- ordered HgTe0.5S0.5 [P3m1]: r²SCAN+rVV10 average volume per atom 30.1 Å3/atom